DFT results

W-site-doped 2H-WS2 (P63/mmc) with an atomic ratio Tc/(W + Tc) of 4.17% (7.7×10²⁰ cm⁻³) (bulk layered crystal, periodic neutral dopants, undoped r2SCAN+rVV10 lattice, site symmetry mm2, no SOC) was studied in TASK on r2SCAN+rVV10 geometries (remark: not checked against measurements; another form is close in energy, and other methods may prefer it), where its Tc contribution to the conduction band minimum equals 3.0 % and its CBM exchange splitting ΔE_ex (minority − majority) equals 0.012 eV.